Calculated properties

tetragonal LaLiSb<sub>2</sub>(100) surface in No. 129 (8.7 Å thick film) was studied in vdW-DF-cx (remark: doubtful: it includes the strain energy of another functional's geometry), where its specific surface energy equals 1.23 J/m^2.
Within PBEsol+D3(BJ), Cu<sub>i</sub><sup>0</sup> in tetragonal O<sub>8</sub>SiSnZn<sub>4</sub> in No. 82 (relative to the pure elements, supercell of 28 atoms) (remark: doubtful: it includes the strain energy of another functional's geometry) is found to have a defect formation enthalpy ΔH<sub>f</sub> of 2.30 eV.